BeHgCdS3 [Imm2], on the lattice of BeHgZnS3 / DFT (PBEsol) / optical transition energy (median): 5.654 eV
gamma-GeTe [Pnma], at 2 GPa / DFT-LDA / optical transition energy (median): 1.112 eV / DOS within ~0.4 eV of E$_{F}$: 0.194 states/eV per atom
CO$_{2}$ [P4$_{2}$/mnm] / MVS / optical transition energy (median): 10.39 eV
BeHg3SeTe3 [Amm2] / TASK / optical transition energy (median): 3.609 eV
Al$_{5}$Ga$_{3}$N$_{8}$ [C222] / mBJ / optical transition energy (median): 9.835 eV
wadsleyite (Mg2SiO4) [Imma] / EV93 / optical transition energy (median): 13.07 eV
LuScCu$_{2}$O$_{2}$Se$_{2}$ [P4mm] / r2SCAN meta-GGA / optical transition energy (median): 5.532 eV
B$_{4}$BiAsSb$_{2}$ [Amm2] / LAK / optical transition energy (median): 5.187 eV